Within r2SCAN+rVV10, BiLaMg₂O₆ (R3) (R3 ordering, 25% unlike pairs) (remark: doubtful: it includes the strain energy of another functional's geometry) is found to have a configurational energy relative to the ordered R3 structure containing 100% unlike pairs of 37.70 meV/atom.
HgMgNa₂F₆ (R3) (R3 ordering, 50% unlike pairs) was studied in DFT-HSE06, where its configurational energy relative to the ordered R3 structure containing 100% unlike pairs equals 6.106 meV/atom.
Ta₂LiNaO₆ (R3) (R3 ordering, 23% unlike pairs) was studied in DFT-PBEsol, where its configurational energy relative to the ordered R3 structure containing 100% unlike pairs equals 197.3 meV/atom.
Within DFT-HSE06, TaBi₂NaO₆ (R3) (R3 ordering, 29% unlike pairs) is found to have a configurational energy relative to the ordered R3 structure containing 100% unlike pairs of 43.35 meV/atom.
NbLu₂NaO₆ (R3) (R3 ordering, 25% unlike pairs) was studied in DFT-r2SCAN, where its configurational energy relative to the ordered R3 structure containing 100% unlike pairs equals 15.97 meV/atom.
Within DFT-HSE06, TlScK₂Cl₆ (R3) (R3 ordering, 30% unlike pairs) is found to have a configurational energy relative to the ordered R3 structure containing 100% unlike pairs of -0.842 meV/atom.
InScNa₂Cl₆ (R3) (R3 ordering, 25% unlike pairs) was studied in DFT-HSE06 (remark: doubtful: it includes the strain energy of another functional's geometry), where its configurational energy relative to the ordered R3 structure containing 100% unlike pairs equals 0.912 meV/atom.
RhCo₂PdO₆ (R3) (R3 ordering, 50% unlike pairs) was studied in DFT-r2SCAN (remark: doubtful: it includes the strain energy of another functional's geometry), where its configurational energy relative to the ordered R3 structure containing 100% unlike pairs equals 9.353 meV/atom.
KYIn2Cl6 (R3) (R3 order with 60% unlike pairs) was studied in PET-MAD-S 1.6 (machine-learned potential) (remark: doubtful: a label or description may not fit the structure that was computed), where its configurational energy relative to the ordered R3 structure containing 100% unlike pairs equals 3.607 meV/atom.
Within DFT-HSE06, Al2PbZrO6 (R3) (R3 order with 54% unlike pairs) (remark: doubtful: it includes the strain energy of another functional's geometry) is found to have a configurational energy relative to the ordered R3 structure containing 100% unlike pairs of 15.35 meV/atom.
Within HSEsol, AlCr₂YO₆ (R3) (R3 ordering, 62% unlike pairs) (remark: not the ground state; doubtful: it includes the strain energy of another functional's geometry) is found to have a configurational energy relative to the ordered R3 structure containing 100% unlike pairs of -2.419 meV/atom.
Within mBEEF, YMg₂AsO₆ (R3) (R3 ordering, 46% unlike pairs) is found to have a configurational energy relative to the ordered R3 structure containing 100% unlike pairs of -12.33 meV/atom.
Bi₂ScKO₆ (R3) (R3 ordering, 25% unlike pairs) was studied in DFT-r2SCAN, where its configurational energy relative to the ordered R3 structure containing 100% unlike pairs equals -39.92 meV/atom.
Within DFT-HSE06, FeRuMg₂O₆ (R3) (R3 ordering, 54% unlike pairs) (remark: doubtful: it includes the strain energy of another functional's geometry) is found to have a configurational energy relative to the ordered R3 structure containing 100% unlike pairs of -155.2 meV/atom.
GaNiSi₂O₆ (R3) (R3 ordering, 46% unlike pairs) was studied in DFT-PBEsol (remark: doubtful: a label or description may not fit the structure that was computed), where its configurational energy relative to the ordered R3 structure containing 100% unlike pairs equals -120.7 meV/atom.
Within WC, WScMg₂O₆ (R3) (R3 ordering, 12% unlike pairs) (remark: doubtful: it includes the strain energy of another functional's geometry) is found to have a configurational energy relative to the ordered R3 structure containing 100% unlike pairs of 158.7 meV/atom.
Within r2SCAN-L, Cr₂MnGeS₆ (R3) (R3 ordering, 38% unlike pairs) (remark: doubtful: it includes the strain energy of another functional's geometry) is found to have a configurational energy relative to the ordered R3 structure containing 100% unlike pairs of -4.797 meV/atom.